Simulation summary

compound & symmetry & method & net magnetic moment μ [μB/atom] \\
\hline
Hf$_{3}$Ru$_{2}$ & P4/mmm & r2SCAN & 0.00 \\
Co$_{2}$La$_{3}$Sn$_{7}$ & Cmmm & r2SCAN & 0.12 \\